Calculated properties

PBEsol predicts that arsenic at the germanium position (As<sub>Ge</sub>) (site 3 of 4) in rhombohedral Ge<sub>4</sub>C (space group R-3m, rhombohedral) (1/24 substitution) has a lattice constant a of 3.720 Å, a lattice parameter c of 45.86 Å, an average distance from the dopant site to its 4 nearest neighbors of 2.485 Å and a change in average atomic volume of 0.436 %.